## α-Al2O3 (R-3c), Hf incorporated on the Al sublattice adjacent to an Al vacancy, charge +1, spin 3/2, about C1 symmetry, nucleus: O with 4 Al at 1.85 to 2.09 Å, 2.31 Å from the atom with the most spin
r²SCAN on HSE06 geometries results
remark: the ground state is unsure; in a test radical the isotropic part was over 25% off the all-electron value
¹⁷O hyperfine coupling (A_xx + A_yy + A_zz)/3: -12.3 MHz
A_dip(¹⁷O) (A∥ = A_iso + 2A_dip): -8.31 MHz

## baddeleyite-type HfO2, C incorporated on the O sublattice adjacent to Sc incorporated on the Hf sublattice, charge +1, spin 1, on the O site with 3 Hf at a mean 2.08 Å, about C1 symmetry, nucleus: O with 3 Hf at 2.05 to 2.12 Å, 2.74 Å from the atom with the most spin
HSE results
remark: the ground state is unsure
¹⁷O hyperfine coupling (A_xx + A_yy + A_zz)/3: -7.82 MHz
A_dip(¹⁷O) (A∥ = A_iso + 2A_dip): -3.88 MHz
spin-up minus spin-down electron count in the atom's Voronoi cell: 0.050 electrons
s-projected spin magnetization within the atom's PAW sphere: 0.002 electrons
N_p↑ − N_p↓ in the atom's PAW sphere: 0.036 electrons